Computed values

Task: estimate the r²SCAN result for Ge₄Hf₅ [P4₁2₁2, no. 92].
Answer: magnetization M 0.0 Bohr magnetons per atom

Q: What does r²SCAN give for As₄NiTe₈Zr₈ [R-3m, no. 166] (remark: the magnetic order is undecided)?
A: The magnetization M is 0.0 Bohr magnetons per atom.